When a Si vacancy with added 4 H near the interface of SiO2 on Si0.75Ge0.25(110) strained to Si (2.9 angstroms inside the Si0.75Ge0.25 from interface 1) is calculated with r2SCAN (remark: one site in one model; not checked against measurements), the E_b relative to 4 isolated H atoms (E_b > 0 if bound), E_F at the conduction band minimum of Si0.75Ge0.25 is 10.76 eV.